First-principles data

| Formula | Space group | Theory | Mean atoms-in-molecules (AIM) charge on Cs [e] | Mean atoms-in-molecules (AIM) charge on Co [e] | Mean atoms-in-molecules (AIM) charge on Pa [e] | Mean atoms-in-molecules (AIM) charge on O [e] |
|---|---|---|---|---|---|---|
| CsCo2PaO6 | Cmcm | r2SCAN+U | 0.88 | 1.62 | 3.03 | -1.19 |